Relaxed structures from a DFT study of the reaction Pt(CH2CHCH2)2* → Pt(CH2CHCH2)(CH2CHCH)* + H* on Si-terminated PtSi(011) (axes b < a < c) precovered with 3.8 CH3 per nm²

They can include metastable forms and reference structures, such as a clean host or a free molecule. Learned potentials proposed many of the starting structures, and made any amorphous part.

A slab (C6H18Pt48Si48), relaxed in rev-vdW-DF2 with the first 48 atoms held:
120
Lattice="13.2958 0 0 -5.9615 11.8844 0 0 0 25" pbc="T T F"
Si 6.135 1.099 6
Si 12.101 1.52 6
Si 1.321 4.07 6
Si 7.286 4.491 6
Si -3.494 7.041 6
Si 2.472 7.462 6
Si 4.988 10.012 6
Si -2.342 10.433 6
Pt 3.877 0.831 6.859
Pt 8.06 2.352 6.859
Pt -0.938 3.802 6.859
Pt 3.245 5.323 6.859
Pt 7.544 6.773 6.859
Pt -1.569 8.294 6.859
Pt 2.729 9.744 6.859
Pt 6.912 11.265 6.859
Pt 10.164 0.376 7.21
Pt 1.167 1.826 7.21
Pt 5.35 3.347 7.21
Pt 9.648 4.797 7.21
Pt 0.535 6.318 7.21
Pt 4.834 7.768 7.21
Pt -4.279 9.289 7.21
Pt 0.019 10.739 7.21
Si 7.906 0.108 8.069
Si 10.422 2.658 8.069
Si 3.091 3.079 8.069
Si 5.607 5.629 8.069
Si -1.723 6.051 8.069
Si 0.793 8.601 8.069
Si 6.758 9.022 8.069
Si -4.021 11.572 8.069
Si 4.608 0.151 9.099
Si 7.124 2.701 9.099
Si -0.206 3.122 9.099
Si 2.31 5.672 9.099
Si 8.275 6.093 9.099
Si -2.505 8.643 9.099
Si 3.461 9.065 9.099
Si 5.977 11.615 9.099
Pt 0.567 0.984 9.958
Pt 4.866 2.433 9.958
Pt 9.049 3.955 9.958
Pt 0.051 5.405 9.958
Pt 4.234 6.926 9.958
Pt 8.533 8.376 9.958
Pt -0.58 9.897 9.958
Pt 3.719 11.347 9.958
Pt 1.544 7.901 10.244
Pt 6.948 0.474 10.26
Pt 11.175 1.966 10.26
Pt 2.128 3.449 10.266
Pt 6.371 4.926 10.254
Pt -2.687 6.417 10.266
Pt -3.257 10.87 10.253
Pt 5.783 9.366 10.377
Si 2.857 1.301 11.061
Si 8.943 1.635 11.123
Si -1.979 4.27 11.102
Si 4.127 4.625 11.078
Si 6.536 7.225 11.074
Si -0.685 7.583 11.112
Si 1.687 10.212 11.089
Si 7.806 10.551 11.068
Si -0.407 1.215 12.294
Si 5.522 1.632 12.293
Si 8.074 4.17 12.286
Si 0.725 4.601 12.288
Si 3.285 7.162 12.339
Si 9.219 7.546 12.289
Si -1.57 10.113 12.274
Si 4.38 10.543 12.27
Pt 10.564 0.956 13.023
Pt 5.713 3.933 13.018
Pt 0.918 6.902 13.032
Pt -3.918 9.871 13.022
Pt 0.389 11.344 13.044
Pt 3.561 0.399 13.126
Pt 1.562 2.412 13.063
Pt 10.052 5.369 13.104
Pt 7.242 6.339 13.136
Pt 2.414 9.324 13.141
Pt 6.715 10.812 13.144
Pt 7.83 1.892 13.204
Pt -1.228 3.381 13.173
Pt 3.039 4.86 13.174
Pt -1.781 7.84 13.215
Pt 5.21 8.421 13.372
Si 1.315 0.157 14.117
Si 3.822 2.694 14.113
Si -0.981 5.691 14.131
Si 7.565 8.606 14.109
Si 2.649 11.635 14.144
Si 9.789 3.106 14.161
Si 5.013 6.034 14.179
Si 0.143 9.078 14.152
C 4.713 9.004 15.403
H 4.674 10.099 15.447
H 3.727 8.592 15.645
C 4.181 2.356 15.943
C 8.015 8.386 15.931
C 0.956 0.35 15.962
C -0.637 5.465 15.97
C 4.732 5.948 16.044
H 9.101 8.223 15.99
H -0.13 0.414 16.134
H 0.235 4.809 16.111
H 5.46 8.627 16.108
H 3.951 1.308 16.186
H 5.245 2.532 16.158
H 1.423 1.269 16.343
H 4.803 4.896 16.348
H 3.739 6.329 16.325
H -0.43 6.442 16.431
H 7.51 7.515 16.373
H -1.51 5.007 16.459
H 7.761 9.284 16.514
H -4.604 11.374 16.519
H 3.567 3.01 16.581
H 5.495 6.516 16.593
